DFT results

Q: What does r²SCAN+rVV10 give for LaRuGe (space group P4/nmm, tetragonal)?
A: The formation energy is -0.74 eV per atom.

Task: estimate the r2SCAN result for Ta11GaSi24 (space group C2, monoclinic).
Answer: formation energy -0.33 eV per atom

Task: estimate the r2SCAN result for Ho2Ir2Zn (space group Immm, orthorhombic).
Answer: formation energy -0.91 eV per atom

Task: estimate the r2SCAN result for BaLu2O4 (space group Pnma).
Answer: formation energy -3.58 eV per atom

Task: estimate the r2SCAN result for Dy2Pt3Si5 (space group Ibam, orthorhombic).
Answer: formation energy -1.03 eV per atom

Task: estimate the r2SCAN result for Zr3ZnGa3 (space group Cmcm, orthorhombic).
Answer: formation energy -0.60 eV per atom

Q: What does r2SCAN give for calcite-type GaBO3?
A: The formation energy is -2.34 eV per atom.

Task: estimate the r2SCAN result for CsRu2S2 (space group I4/mmm, tetragonal).
Answer: formation energy -0.71 eV per atom